Compound, Theory, "ΔS_r(T = 298 K, P = 1 bar) [J/(mol K)]", ΣZPE(products) − ΣZPE(reactants) [kJ/mol]
protonolysis reaction SiH(CH₃)₃(g) + PH₃(g) → CH₃SiH(CH₃)PH₂(g) + CH₄(g), ωB97X-D3(BJ), 5.6, 5.1